First-principles data

DFT (PBEsol) run on diamond cubic Si in Fd-3m, (111) surface, 15.8 Å film, hydrogen-capped finished: theoretical band-gap energy = 0.8 eV; vs measured: bulk Si (cubic, Fd-3m): band gap = 1.11 eV